Calculated properties

- cesium gold selenide CsAuSe<sub>3</sub> [C2/c, monoclinic], (001) facet, slab thickness = 3.5 Å: HSE06 theoretical band-gap energy 2.75 eV